[LDA] SrBaPCl [P3m1] (remark: doubtful): directionally averaged hole effective mass (harmonic mean) = 2.279 m0
[r2SCAN] BaNbO6Sb [Cm, monoclinic] (remark: doubtful): directionally averaged hole effective mass (harmonic mean) = 3.761 m0